* Rb2CsScF6 [I4/m]: optB86b-vdW (remark: doubtful: it includes the strain energy of another functional's geometry) ΔHf -3.42 eV per atom